| Crystal | Space group | Case | Method | Remark | Result |
|---|---|---|---|---|---|
| Mo3Si | Pm-3n | - | PBEsol on rescaled r2SCAN geometries | not checked against measurements | bulk ballistic conductance per area at 300 K (along [10-1]) 0.771 ×10¹⁵ S/m² |
| Cl⁻ binding to [Mo(H2O)6]³⁺ in water to give [MoCl(H2O)5]²⁺ and H2O | - | - | r2SCAN-D4/SMD//B3LYP-D4 with 12 explicit outer waters | the same calculation in ωB97M-V/SMD missed its lab check; the method's mean absolute error on like measurements is 1.9 log units | log10 of the binding constant at 25 °C 2.2 |
| Si-H bond cleavage in SiH2(GeH3)-H (SiGe cluster model) by aqueous HF | - | with 3 extra explicit water molecules and 1 M etchant, via an associative route | ωB97M-V/C-PCM//B3LYP-D4 | this method missed its lab check | Gibbs energy of the reactant complex relative to the separated reactants (25 °C) 37.3 kJ/mol; Gibbs energy of the intermediate relative to the separated reactants (adduct, 25 °C) 87.2 kJ/mol; Gibbs energy of the second transition state relative to the separated reactants (Si-H breaks and H transfer, 25 °C) 94.1 kJ/mol; Gibbs energy of the product complex relative to the separated reactants (25 °C) -37.3 kJ/mol |
| amorphous In-Ga-Zn-O (In:Ga:Zn = 3:2:1) | - | O atom (bonded to 3 In and 1 Ga at 1.87 to 2.27 Å), undefected host, quenched structure no. 1 | r²SCAN | such values missed their lab check; a learned potential made the glass; the sign means little, as η is near 1 | quadrupole coupling C_Q of ¹⁷O -3.31 MHz; field-gradient asymmetry η 0.97 |
| a free-standing (001) film of 6 cation layers cut from polar orthorhombic (Pca21) HfO2 | - | polar axis c, with 2 H2O taken up on each face per 26 Å² cell, faces named by its polarization as cut | one-shot HSE06 on r2SCAN+rVV10 orbitals and geometries | not checked against measurements | energy of the crystal that it was cut from relative to the bulk monoclinic (P21/c) phase 71.9 meV per cation |
| gas-phase reaction GaH3 + HF → GaH2F + H2 | - | - | r2SCAN-D4//PBE0-D3(BJ) | - | reaction enthalpy at 298 K -93.3 kJ/mol |
| gaseous [Ti(NCO)4]2 | - | - | PBE0-D3(BJ) | - | dipole moment 0.04 D; HOMO energy -8.94 eV; calculated HOMO-LUMO gap 5.02 eV; zero-point energy 288.7 kJ/mol; standard entropy at 298 K 809 J/(mol K); harmonic wavenumber of the strongest infrared band 2327 cm-1 |
| reaction AlH(Me-amd)* → Al(Me-amd)* + H* on Al/Ni-terminated NiAl(110) | - | Me-amd: N,N'-dimethylacetamidinate | r2SCAN+rVV10//rev-vdW-DF2 | this method puts whole depositions too far uphill | reaction energy (each species adsorbed separately) -0.13 eV |
| O-precovered Ru(0001) (0.25 ML, hcp sites, 2×2) | - | Pt atom (bonded to 5 C, and to O of the surface) of intact adsorbed Pt(MeCp)Me3, coverage 0.99 × 10¹⁴ cm⁻² | r2SCAN+rVV10 | partly dissociated, with a bond stretched by over 18% | shortest bond length Pt-C 2.04 Å; longest bond length Pt-C 2.47 Å; bond length Pt-O (to the surface) 2.27 Å; height above the adsorbate-free surface's top heavy atom 1.7 Å |
| CaPd3O4 | Pm-3n | r2SCAN structure | PBEsol | it has a gap, or nearly one, in some functional, so may be no metal | product ρλ of resistivity and mean free path (constant mean free path) 90.4 ×10⁻¹⁶ Ω m² |
| V_O with added N near the a-Al2O3/a-InGaZn4O7 interface | - | 0.1 Å from interface 1 on the amorphous Al2O3 side | r²SCAN | one site in one model; a metastable level in HSE06; the glass itself may hold the carrier; the same calculation in HSE06 missed its lab check | transition level above valence band of amorphous InGaZn4O7 (+1/0) 0.75 eV; transition level above valence band of amorphous InGaZn4O7 (0/-1) 0.60 eV |
| Pd3Te2 | Cmcm, no. 63 | geometry optimized at the r²SCAN level, axis convention a < c < b | r2SCAN with spin–orbit coupling | - | product ρλ of resistivity and mean free path (constant mean free path, along a) 12.2 ×10⁻¹⁶ Ω m²; product ρλ of resistivity and mean free path (constant mean free path, along b) 22.2 ×10⁻¹⁶ Ω m²; product ρλ of resistivity and mean free path (constant mean free path, along c) 11.0 ×10⁻¹⁶ Ω m²; product ρλ of resistivity and mean free path (constant mean free path, from the conductivity's mean over directions) 13.8 ×10⁻¹⁶ Ω m² |
| the gas-phase reaction HF + Si(NH2)4 → NH3 + SiF(NH2)3 | - | second reactant: a molecular model of an amino group; surface modeled: silicon nitride | transition-state theory with Eckart tunneling on ωB97M-V//ωB97X-D3(BJ) | not checked against measurements; part of the path wasn't followed, so the barrier may be higher; overstated, as the saddle lies below the reactants | log10 of the rate constant in cm³ molecule⁻¹ s⁻¹ (100 °C, high-pressure limit) -13.7; log10 of the rate constant in cm³ molecule⁻¹ s⁻¹ (200 °C, high-pressure limit) -13.6; log10 of the rate constant in cm³ molecule⁻¹ s⁻¹ (300 °C, high-pressure limit) -13.5; log10 of the rate constant in cm³ molecule⁻¹ s⁻¹ (400 °C, high-pressure limit) -13.5 |
| ZB GaN containing 12.5% calcium and 12.5% zirconium (cation basis) | - | no applied stress, one SQS realization with cell contents Ga36Ca6Zr6N48 | PBEsol | not checked against measurements | lattice constant a 4.645 Å |
| perovskite SrHfO3:Ga,Nb (1 Ga_Hf + 1 Nb_Hf per 8 f.u.) | - | most stable configuration found, fully relaxed, P-1 symmetry, pseudocubic a ≤ b ≤ c | PBEsol on r2SCAN+rVV10 geometries | this method missed its lab check | optical permittivity along a 4.57; optical permittivity along b 4.58; optical permittivity along c 4.55 |
| CHNC(CH3)NC adsorbed on the Al/Co termination of CoAl(110) | - | - | rev-vdW-DF2 | this method missed its lab check | formation energy (against CH4(g), NH3(g) and H2(g)) 4.71 eV |